First-principles data

HSE run on LiMgInO3 (lithium magnesium indium oxide) (Imm2) finished: calculated band gap = 4.20 eV
r²SCAN run on ordered TiIn0.5Al0.5 (Pmmn) finished: magnetic moment = 0.00 μB/atom
r²SCAN run on intermetallic NiPdSn (P2_1/m) finished: absorption of a small sphere in water (400 to 700 nm) = 19 μm²/μm³, absorption of a small sphere in water (700 to 1350 nm) = 4.4 μm²/μm³
r²SCAN run on Rb2Y2SnO6 (rubidium yttrium tin oxide) (C2/m) finished: r2SCAN gap without the coupling = 3.74 eV
HSE run on RbTl2VBr8 (P2/m) finished: calculated least direct gap = 0.25 eV, calculated band gap with spin-orbit coupling = 0.24 eV
r²SCAN run on BaNiN3 (barium nickel nitride) (C2/m) finished: bulk modulus = 37 GPa
r²SCAN run on intermetallic GdV6Sn6 (P6/mmm) finished: states at the Fermi level per eV per atom of its element (Gd 5d) = 0.48, states at the Fermi level per eV per atom of its element (Gd 4f) = 0.026, states at the Fermi level per eV per atom of its element (V 3d) = 0.70, states at the Fermi level per eV per atom of its element (Sn 5s) = 0.010, states at the Fermi level per eV per atom of its element (Sn 5p) = 0.13
r²SCAN run on intermetallic Zr2CoSn2 (C2/m) finished: states at the Fermi level = 0.39 per eV per atom
r2SCAN+U run on Ca2CrTiO6 (calcium chromium titanium oxide) (P2_1/c) finished: electron density of states mass = 9.4 m_e, effective density of conduction states at 300 K = 7.2e+20 per cm³, distance to the next conduction band of its spin = 0.00 eV, distance to the conduction bottom of the other spin = 1.16 eV, hole mass = 4.7 m_e, hole density of states mass = 6.8 m_e
HSE run on Bi3KO4Cl2 (Cmcm) finished: calculated least direct gap = 3.67 eV, calculated band gap with spin-orbit coupling = 3.37 eV, calculated least direct gap with spin-orbit coupling = 3.39 eV
r²SCAN run on Tl3Al7S12 (P21) finished: mean Bader charge (Tl) = 0.66 e, mean Bader charge (Al) = 2.35 e, mean Bader charge (S) = -1.53 e
r2SCAN+rVV10 run on Sc6BiSb5 (scandium bismuth antimonide) (C2/m) finished: colour CIELAB (L*) = 72, colour CIELAB (a*) = 1, colour CIELAB (b*) = -1, colour CIELAB (C*) = 1
r2SCAN + SOC run on C7H11NO5 (P-1) finished: r2SCAN gap with the coupling = 2.95 eV
r²SCAN run on MoO8P2 (P2_1/c) finished: formation energy = -2.16 eV/atom
r²SCAN run on PuReB4 (plutonium rhenium boride) (Pbam) finished: volume = 10.4 Å³/atom
r²SCAN run on intermetallic MoRu3 (Imm2) finished: interband ε2 (3 eV) = 33, interband ε2 (5 eV) = 13